{"compound": "MnP-type PW", "space_group": "Pnma", "method": "r2SCAN-L", "DOS near E_F (about ±0.2 eV) [states/eV per atom]": 0.422}
{"compound": "orthorhombic AgAuBaGa2", "space_group": "Imm2", "method": "r2SCAN+SOC", "DOS near E_F (about ±0.2 eV) [states/eV per atom]": 0.353}